Calculated properties

crystal  space group  theory  total magnetic moment per atom [μB per atom]
InN  F-43m  r2SCAN+rVV10  0.00